DFT results

Formula & Space group & System & Method & Remark & Result \\
\hline
HfZrBr3Cl3 & P31m & - & PBE+D3(BJ) & - & average volume per atom 28.6 Å3/atom \\
Ca$_2$MnCuO$_6$ & P4/mmm, no. 123 & - & PET-OMat-S (machine-learned potential) & - & shear modulus (VRH average) 64.26 GPa; Young's modulus (Voigt–Reuss–Hill average) 166.4 GPa; elastic stiffness constant C$_{11}$ 215.2 GPa; elastic stiffness constant C$_{12}$ 97.56 GPa; elastic stiffness constant C$_{13}$ 84.27 GPa; elastic stiffness constant C$_{33}$ 257.4 GPa \\
Sn$_3$C$_5$ & P$\bar{4}$3m, no. 215 & - & LAK & - & average volume per atom 13.3 Å3/atom \\
LuNaSSe & I4$_1$md, no. 109 & +1.5% uniaxial strain parallel to [110] & PBE & - & hole eff. mass (directional harmonic avg.) 0.431 m_e; E$_{strained}$ − E$_{unstrained}$ 1.330 meV per atom; uniaxial stress σ (positive in tension) 1.232 GPa \\
ZrTe$_2$ & P$\bar{3}$m1, no. 164 & biaxially strained by +3% in the (0001) plane & PBE+D3(BJ) & - & minimum optical phonon frequency ω$_{min}$ at the Γ point (imaginary modes negative) 100.7 cm^-1 \\
Cs$_2$Zn$_3$GeAs$_4$ & C222, no. 21 & using the Rb$_2$Zn$_3$GeAs$_4$ cell parameters & PBEsol & - & average DOS within approximately ±0.2 eV of the Fermi level 0.119 states/eV per atom \\
NaCl-type SrTe & - & -1.2% uniaxial strain parallel to [001] & LDA & - & E$_{strained}$ − E$_{unstrained}$ 1.629 meV per atom; uniaxial stress σ (positive in tension) -1.230 GPa \\
Cu$_2$NiSnSe$_4$ & I$\bar{4}$, no. 82 & - & PBEsol & - & average volume per atom 21.5 Å3/atom \\
cubic perovskite CsPbBr$_3$ & - & +1.5% biaxial strain parallel to (001), zero out-of-plane strain & LDA & doubtful & E$_{strained}$ − E$_{unstrained}$ 3.335 meV per atom \\
B2 RuAl & Pm$\bar{3}$m, no. 221 & -4.5% uniaxial strain parallel to [001] & PBEsol & - & minimum optical phonon frequency ω$_{min}$ at the Γ point (imaginary modes negative) 322.6 cm^-1 \\
ordered MgSn$_{0.5}$Si$_{0.5}$O$_3$ & Cm, no. 8 & - & r²SCAN & doubtful & hole eff. mass (directional harmonic avg.) 3.620 m_e \\
ordered Ge$_{0.5}$Si$_{0.5}$O$_2$ & Cmmm, no. 65 & biaxially strained by -2% in the (100) plane & PBEsol & without LO-TO splitting & top zone-centre optical mode 920 cm^-1 \\